First-principles data

Compound	Space group	System	Functional	Remark	Result
trigonal Pd$_{2}$Si (dipalladium silicide)	P31m	palladium-site nickel (4-fold site), 1 in every 18 substituted	PET-OMat-S (machine-learned potential)	-	ΔE$_{sub}$ 0.27 eV
Mg3ZnAl	C2/m	-	DFT (r2SCAN)	-	ΔH$_{f}$ 0.02 eV/atom
monoclinic TiTa$_{2}$Nb$_{2}$	C2/m	-	DFT-PBEsol	-	bulk modulus B 176 GPa
monoclinic KMnCl$_{3}$ (potassium manganese trichloride)	P2$_{1}$/m	-	DFT-PBEsol	not the ground state	volume per atom 30.4 Å3/atom
hexagonal Y$_{4}$SnC$_{2}$Bi	P$\bar{6}$m2	-	MACE-MPA-0 (machine-learned potential)	-	bulk modulus B 74 GPa
monoclinic Hf$_{3}$Zr$_{3}$P$_{2}$As$_{2}$	Cm	-	DFT (r2SCAN)	-	mean nearest-neighbour (NN) distance of hafnium for a coordination number of 4 2.639 Å; mean nearest-neighbour (NN) distance of zirconium for a coordination number of 4 2.671 Å
trigonal Ti$_{6}$NO	P$\bar{3}$1c	-	DFT-PBEsol	-	lowest q = 0 optical phonon frequency ν$_{opt}$ (minus sign if imaginary) 112.7 cm^-1
triclinic Pb$_{7}$S$_{2}$Se$_{3}$Te$_{2}$	P$\bar{1}$	-	DFT (r2SCAN)	-	lattice parameter a 4.396 Å; unit-cell edge length b 7.635 Å; c-axis length 13.19 Å
ZrGa2Al3	C2/c	(001) surface, 11.7 Å film	DFT (LDA)	-	workfunction 4.08 eV
trigonal Cu$_{2}$HfAs$_{2}$	P$\bar{3}$m1	arsenic-site silicon, 1 in every 18 substituted	DFT-PBEsol	-	ΔE$_{sub}$ 0.22 eV
trigonal TiTa$_{5}$Al$_{2}$C$_{4}$	P$\bar{3}$m1	neutral antisite tantalum on the aluminum sublattice, 48 atoms per supercell, pure elements as reference	hybrid DFT (HSE06)	doubtful: it includes the strain energy of another functional's geometry	E$_{form}$ 1.29 eV
Hf4S2Se5Te	P3m1	neutral S vacancy (site 1 of 2), 48-atom cell, from the pure elements	MS0	doubtful: it includes the strain energy of another functional's geometry	E$_{form}$ 4.43 eV
Cd4Sn5GeO16	P-1	neutral O vacancy (site 5 of 8), 26-atom cell	hybrid DFT (HSE06)	-	average outward relaxation of the first-neighbor shell around the defect -0.113 Å; largest host-atom relaxation distance 0.785 Å
monoclinic ScBiSb$_{2}$Te$_{6}$	Cm	-	HSE06+D3(BJ)	-	theoretical largest eigenvalue gap in the neighborhood of the Fermi level 0.846 eV; theoretical energy gap between occupied and unoccupied states 0.846 eV
monoclinic Ca$_{3}$Au$_{9}$Sn$_{2}$	C2/m	calcium-site scandium (18-fold site), 1 in every 6 substituted	r2SCAN+D3(BJ)	-	ΔE$_{sub}$ 0.12 eV
trigonal Ti$_{10}$Sn$_{7}$	P$\bar{3}$1m	titanium-site molybdenum (14-fold site), 1 in every 20 substituted	DFT-PBEsol	-	average DOS within approximately ±0.4 eV of the Fermi level 0.824 states/eV per atom
beta′-molybdic anhydride	P2$_{1}$/c	molybdenum-site zirconium (site 2 of 2), 1 in every 8 substituted	DFT-PBEsol	doubtful: the moment doesn't fit the electron count, so bands are partly filled on this k-mesh	total spin magnetic moment of the cell 1.333 Bohr magnetons; largest local magnetic moment (spin contribution) 0.142 Bohr magnetons
paratellurite (tellurium(IV) oxide)	-	(100) slab, 7.3 Å thick film	DFT (r2SCAN)	-	IP 6.02 eV
monoclinic Hf$_{2}$ZrNbS$_{8}$	Pm	neutral sulfur interstitial, supercell size: 24 atoms	r2SCAN+D3(BJ)	-	average DOS within approximately ±0.4 eV of the Fermi level 0.142 states/eV per atom
tetragonal Nb$_{5}$IrRh$_{4}$	P4/mmm	-	PET-OMAD-S (machine-learned potential)	-	ΔH$_{f}$ -0.44 eV/atom
Cd2Ge2AsP3	C2	-	DFT-PBEsol	-	ΔH$_{f}$ -0.09 eV/atom
orthorhombic LuCuPbSe$_{3}$	Cmcm	-	DFT (r2SCAN)	-	lattice parameter a 4.015 Å; unit-cell edge length b 13.50 Å; c-axis length 10.42 Å
tetragonal Ta$_{5}$W$_{3}$	P4/mmm	tantalum-site zirconium (site 3 of 3), 1 in every 20 substituted	DFT (r2SCAN)	-	average DOS within approximately ±0.4 eV of the Fermi level 0.919 states/eV per atom
tetragonal Ni$_{2}$AgSi	P4/mmm	-	DFT (LDA)	doubtful: it includes the strain energy of another functional's geometry	ΔH$_{f}$ -0.28 eV/atom
rhombohedral Mg$_{2}$Zn$_{3}$Se$_{2}$Te$_{3}$	R3m	-	HISS+SOC	-	average electron effective mass 0.17 m0
rhombohedral KLaS$_{2}$ (potassium lanthanum sulfide)	R$\bar{3}$m	-	hybrid DFT (HSE06)	-	theoretical smallest valence-to-conduction band gap at the same k-point 3.825 eV
β1-trinickel silicide(311) surface	-	6.3 Å thick film	DFT-PBEsol	-	average DOS within approximately ±0.2 eV of the Fermi level 0.949 states/eV per atom
hexagonal CaPt$_{3}$B	P$\bar{6}$m2	boron-site nitrogen, 1 in every 6 substituted	DFT (r2SCAN)	-	ΔE$_{sub}$ 4.64 eV
orthorhombic Na$_{4}$TlI$_{5}$(010) surface	Immm	9.9 Å thick film	r2SCAN+SOC	doubtful: it includes the strain energy of another functional's geometry	γ$_{surf}$ 0.11 J/m^2
monoclinic Sc$_{4}$Ni$_{2}$GaGe$_{4}$	C2/m	-	hybrid DFT (HSE06)	-	theoretical bandgap energy 0.00 eV
MnCu3Al4	P4/mmm	(110) surface, 10.3 Å film	DFT-PBEsol	-	degree of spin polarisation around E$_{F}$ -14.19 %; largest local magnetic moment (spin contribution) 2.829 Bohr magnetons
rhombohedral Sr$_{2}$Pt$_{6}$BSb	R$\bar{3}$m	boron-site gallium, 1 in every 4 substituted	DFT-PBEsol	doubtful	ΔE$_{sub}$ 1.51 eV